Simulation summary

[DFT-r2SCAN] OsKTeO6 (P312): field gradient Vzz (Os) = 8.85 ×10²¹ V/m², field gradient's asymmetry (Os) = 0.13
[DFT-r2SCAN] Ag2PtLa8 (C2/m): field gradient Vzz (Pt) = 5.37 ×10²¹ V/m², field gradient's asymmetry (Pt) = 0.91
[DFT-r2SCAN] Pt6Pd3Ca2Sr (R-3m): field gradient Vzz (Pt) = -19.6 ×10²¹ V/m², field gradient's asymmetry (Pt) = 0.62
[DFT-r2SCAN] Ir4TaSr2Ge3 (P-4m2): field gradient Vzz (Ta) = 1.69 ×10²¹ V/m²
[r2SCAN+rVV10] C16H12HgN6O4 (P-1): field gradient Vzz (Hg) = 14.1 ×10²¹ V/m², field gradient's asymmetry (Hg) = 0.89, quadrupole coupling size (Hg) = 132 MHz, highest NQR line (Hg) = 74.3 MHz
[r2SCAN+rVV10] ZrAuF6 (P-1): field gradient Vzz (Au) = -26.2 ×10²¹ V/m², field gradient's asymmetry (Au) = 0.07, quadrupole coupling size (Au) = 346 MHz, highest NQR line (Au) = 173 MHz
[DFT-r2SCAN] RuRh2Pt (R-3m): field gradient Vzz (Pt) = 1.45 ×10²¹ V/m², field gradient's asymmetry (Pt) = 0.00
[r2SCAN+U+rVV10] CrAuI4 (C2/c): field gradient Vzz (Au) = -38.6 ×10²¹ V/m², field gradient's asymmetry (Au) = 0.05, quadrupole coupling size (Au) = 510 MHz, highest NQR line (Au) = 255 MHz
[DFT-r2SCAN] IrNi5Ge2 (Pbam): field gradient Vzz (Ir) = -24.5 ×10²¹ V/m², field gradient's asymmetry (Ir) = 0.31, quadrupole coupling size (Ir) = 483 MHz, highest NQR line (Ir) = 245 MHz
[DFT-r2SCAN] Ir2Rh3Mn2 (C2/m): field gradient Vzz (Ir) = 1.30 ×10²¹ V/m², field gradient's asymmetry (Ir) = 0.50
[DFT-r2SCAN] PtRhBaGe2 (I-4m2): field gradient Vzz (Rh) = -0.41 ×10²¹ V/m²
[DFT-r2SCAN] Zn3Pt2Pd3 (Immm): field gradient Vzz (Pt) = 9.41 ×10²¹ V/m², field gradient's asymmetry (Pt) = 0.35
[DFT-r2SCAN] ZnPtPdZr (I-4m2): field gradient Vzz (Pt) = -15.2 ×10²¹ V/m², field gradient's asymmetry (Pt) = 0.00
[DFT-r2SCAN] NaTlOsF6 (P312): field gradient Vzz (Os) = 38.7 ×10²¹ V/m², field gradient's asymmetry (Os) = 0.18, quadrupole coupling size (Os) = 805 MHz, highest NQR line (Os) = 405 MHz
[DFT-r2SCAN] Sn5IrCa (P4/mmm): field gradient Vzz (Ir) = 8.43 ×10²¹ V/m², field gradient's asymmetry (Ir) = 0.00
[DFT-r2SCAN] CuIr2Sc4 (R-3m): field gradient Vzz (Ir) = 2.75 ×10²¹ V/m², field gradient's asymmetry (Ir) = 0.00, quadrupole coupling size (Ir) = 54.2 MHz, highest NQR line (Ir) = 27.1 MHz
[DFT-r2SCAN] ZnAuTi2 (Pmmm): field gradient Vzz (Au) = -17.0 ×10²¹ V/m², field gradient's asymmetry (Au) = 0.37
[DFT-r2SCAN] Y4AuTeS2 (P2/m): field gradient Vzz (Au) = -31.2 ×10²¹ V/m², field gradient's asymmetry (Au) = 0.15, quadrupole coupling size (Au) = 412 MHz, highest NQR line (Au) = 207 MHz
[r2SCAN+rVV10] Hg2Sb3Cl (C2/c): field gradient Vzz (Hg) = -54.2 ×10²¹ V/m², field gradient's asymmetry (Hg) = 0.27, quadrupole coupling size (Hg) = 507 MHz, highest NQR line (Hg) = 257 MHz
[DFT-r2SCAN] Hg3AsS4Cl (P63mc): field gradient Vzz (Hg) = 40.9 ×10²¹ V/m², field gradient's asymmetry (Hg) = 0.36, quadrupole coupling size (Hg) = 383 MHz, highest NQR line (Hg) = 195 MHz
[r2SCAN+rVV10] HgBiN (C2/m): field gradient Vzz (Hg) = 45.9 ×10²¹ V/m², field gradient's asymmetry (Hg) = 0.04
[r2SCAN+rVV10] IrLiCs2Br6 (P-3m1): field gradient Vzz (Ir) = 0.34 ×10²¹ V/m², field gradient's asymmetry (Ir) = 0.00, quadrupole coupling size (Ir) = 6.67 MHz, highest NQR line (Ir) = 3.34 MHz
[DFT-r2SCAN] PtVTi2 (P4_2/mmc): field gradient Vzz (Pt) = 6.30 ×10²¹ V/m², field gradient's asymmetry (Pt) = 0.23
[DFT-r2SCAN] Li4Ag4Au (I4/mmm): field gradient Vzz (Au) = 26.9 ×10²¹ V/m², field gradient's asymmetry (Au) = 0.00, quadrupole coupling size (Au) = 356 MHz, highest NQR line (Au) = 178 MHz
[DFT-r2SCAN] IrRh3Zr4 (I4/mmm): field gradient Vzz (Ir) = 1.62 ×10²¹ V/m², field gradient's asymmetry (Ir) = 0.00
[DFT-r2SCAN] AuNiCa4 (C2/c): field gradient Vzz (Au) = 7.03 ×10²¹ V/m², field gradient's asymmetry (Au) = 0.29
[DFT-r2SCAN] Ga3Pt2Rh3 (Immm): field gradient Vzz (Pt) = 8.37 ×10²¹ V/m², field gradient's asymmetry (Pt) = 0.97
[DFT-r2SCAN] Zn3AuLa2Ge4 (P-4m2): field gradient Vzz (Au) = -10.3 ×10²¹ V/m², field gradient's asymmetry (Au) = 0.00
[DFT-r2SCAN] CoLa4Sb (P2_1/m): field gradient Vzz (Co) = -7.85 ×10²¹ V/m², field gradient's asymmetry (Co) = 0.66, quadrupole coupling size (Co) = 79.8 MHz, highest NQR line (Co) = 16.3 MHz, field gradient Vzz (Sb) = -6.32 ×10²¹ V/m², field gradient's asymmetry (Sb) = 0.03
[DFT-r2SCAN] BaAgAuF6 (C2): field gradient Vzz (Au) = -14.1 ×10²¹ V/m², field gradient's asymmetry (Au) = 0.31, quadrupole coupling size (Au) = 186 MHz, highest NQR line (Au) = 94.4 MHz
[DFT-r2SCAN] Y5Sc4Ir4 (I4/m): field gradient Vzz (Ir) = -21.8 ×10²¹ V/m², field gradient's asymmetry (Ir) = 0.75
[r2SCAN+rVV10] OsF6 (Pnma): field gradient Vzz (Os) = -32.5 ×10²¹ V/m², field gradient's asymmetry (Os) = 0.71, quadrupole coupling size (Os) = 676 MHz, highest NQR line (Os) = 365 MHz